{"formula": "Si(100)-(2×1), with one H on each dimer atom", "case": "etch step (*Si)2(*SiH)SiBr + HF(g) → (*Si)2SiBrF + *SiH2 (HF breaking the Si-Si dimer bond), 1.18 nm² cell", "xc": "r2SCAN+rVV10", "dipole change Δμ per cell along the outward surface normal (TS minus starting surface) [e Å]": -0.02, "Hirshfeld partial charge on the reacting fluorine in the transition state [e]": -0.12, "Hirshfeld partial charge on the reacting hydrogen in the transition state [e]": 0.06, "outward supercell dipole with surface-bound products minus that of the starting surface [e Å]": 0.00}